Calculated properties

We ran r2SCAN on intermetallic Mg2ZrIn3 (Cmmm, orthorhombic) and found that its shear modulus is 44 GPa and its Young's modulus is 108 GPa.